Calculated properties

We ran HSE on monoclinic FMoNaO3 (C2/m) and found that its mean atomic volume is 15 Å3/atom.